formula  space group  case  method  remark  result
orthorhombic V5B2Ge  Fmmm  Zn at the Ge position, 1 of 4 replaced  GAM  -  density of states N(E) averaged over approximately EF ± 0.4 eV 0.547 states/eV per atom
hexagonal GaInO3  P6_3/mmc  Pb at the In position, 16.7% Pb doping  HSE06  doubtful  net magnetic moment of the simulation cell (spin only) 0.500 μB; max. atomic spin moment ms 0.167 μB
Cd2Sc3Ag  P4/mmm  -  PBEsol  -  density of states N(E) averaged over approximately EF ± 0.4 eV 1.019 states/eV per atom; Hill-averaged shear modulus GH 36.57 GPa; Young's modulus (Voigt–Reuss–Hill average) 95.32 GPa; elastic modulus C11 107.7 GPa; elastic modulus C12 64.69 GPa; elastic modulus C13 70.48 GPa
monoclinic ordered Sc0.875Ga0.125N  C2/m  neutral Sc vacancy (site 4 of 4), 32 atoms per supercell  PBEsol  -  calculated largest energy gap near the Fermi level 0.486 eV; calculated energy of the lowest unoccupied state relative to the highest occupied state 0.000 eV
tetragonal Ru2SrSiP(100) surface  I4mm  6.2 Å slab  r2SCAN  -  electron work function 3.88 eV
trigonal W2Ta2S7Te  P3m1  neutral S vacancy (site 5 of 7), 36-atom cell, μi = μi(pure element)  r²SCAN+D3(BJ)+SOC  -  defect formation energy 3.11 eV
CdGe2O5  P-1  (100) surface, 9.7 Å film  HSE06  -  electron affinity χ 4.50 eV
trigonal PbMnTeO6  P312  -  PBEsol+SOC  not the ground state  net magnetization 0.33 μB/atom